DFT results

## Sn2CdO3 (Pmn21)
r2SCAN+D3(BJ) results
density: 5.747 g/cm³
mean nearest-neighbor separation: 2.065 angstrom
a: 3.447 angstrom
lattice parameter b: 4.579 angstrom
lattice constant c: 14.57 angstrom
average Cd-site bond length (3 nearest neighbors): 2.152 angstrom